Simulation summary

At the PBEsol level, single-layer NbOBr2 with the NbOI2-type structure (at +4% strain along the halogen-bridged axis with the other axis held, relaxed from a polar start) (remark: not checked against measurements) shows a lattice constant along the metal-oxygen chain axis of 3.864 Å, a lattice constant along the halogen-bridged axis of 7.244 Å, a thickness between its outer atomic planes of 4.11 Å, a metal dimerization (long minus short metal-metal distance across the halogen bridges) of 1.058 Å, an in-plane 2D polarization of 112 pC/m and an effective charge of a metal atom over its polar displacement of 10.2 e.